Q: What does AK13 give for SnSi3S6 in R3?
A: The reciprocal of the direction-averaged inverse hole effective mass is 0.940 m_0.

Task: estimate the optB86b-vdW result for the molybdenum tungsten platinum silicide MoWPt₄Si₆ in Pm (remark: doubtful: it includes the strain energy of another functional's geometry).
Answer: E_mix (ref. MoPt₂Si₃ and WPt₂Si₃, both Pmc21) -0.486 meV atom⁻¹

Q: What does BEEF-vdW give for AgC₄N₃ in Ima2?
A: The calculated widest DOS gap near the Fermi level EF is 3.498 eV and the calculated electronic gap between occupied and empty levels is 3.498 eV.

Q: What does DFT-r2SCAN give for MgYPd in Pnma?
A: The average DOS within approximately ±0.4 eV of the Fermi level is 0.585 states/eV per atom.

Q: What does DFT-PBEsol give for neutral In_Al (site 1 of 2) in yttrium indium aluminum nitride Y₂In₃Al₃N₈ in P-4 (32 atoms per supercell, pure elements as reference)?
A: The formation energy E_f is 2.97 eV.

Task: estimate the DFT-PBEsol result for neutral Al_Si in sodium aluminum silicide NaAlSi in P4/nmm (24 atoms per supercell, pure elements as reference) (remark: doubtful).
Answer: formation energy E_f 0.75 eV

Task: estimate the DFT-HSE06 result for a (010) slab of magnesium silver indium selenide Mg₂AgInSe₄ in Cm (8.5 Å thick film).
Answer: surface formation energy 0.35 J/m^2

Task: estimate the HISS result for the (100) surface of Au4In2SnSb in I4/mmm (5.6 Å film) (remark: doubtful: it includes the strain energy of another functional's geometry).
Answer: surface formation energy 0.43 J/m^2

Task: estimate the DFT-r2SCAN result for neutral Vac_Rh in Ru₃RhPt₂ intermetallic in P3m1 (54 atoms per supercell, pure elements as reference).
Answer: formation energy E_f 1.76 eV

Task: estimate the SCAN+rVV10 result for a vanadium dopant on a molybdenum site (site 1 of 2) in tetragonal Gd₂Mo₃O₁₂ (substituted fraction x = 1/6).
Answer: calculated widest DOS gap near the Fermi level EF 3.400 eV and calculated electronic gap between occupied and empty levels 0.000 eV

Task: estimate the DFT-HSE06 result for a neutral Mg vacancy (next to 1 Se and 3 Te) in Mg2Cd2SeTe3 in C2 (32-atom cell) (remark: doubtful: a hybrid seldom loses a moment, so this one has probably kept a false state from its start).
Answer: calculated widest DOS gap near the Fermi level EF 1.812 eV, calculated electronic gap between occupied and empty levels 0.000 eV, total spin moment per cell 0.000 μB and max. atomic spin moment ms 0.065 μB

Task: estimate the DFT (LDA) result for Li₄SSe(101) in P4/mmm (6.7 Å thick film).
Answer: E_vac − E_VBM 4.80 eV